DFT results

| Crystal | Symmetry | Method | Remark | Result |
|---|---|---|---|---|
| Au4PdCa | F-43m | DFT (r2SCAN) | - | ε2 at 0.5 eV excluding the intraband (Drude) term 0.12; ε2 at 0.75 eV excluding the intraband (Drude) term 17; ε2 at 1 eV excluding the intraband (Drude) term 77; ε2 at 1.25 eV excluding the intraband (Drude) term 53; ε2 at 1.5 eV excluding the intraband (Drude) term 28; ε2 at 2 eV excluding the intraband (Drude) term 13 |
| Y2PrNa3Te6 | C2/m | r2SCAN+rVV10 | 4f levels left out | ΔE_hull 3 meV per atom; D_calc 5.01 g/cm³; ΔEf with SOC -1.561 eV per atom |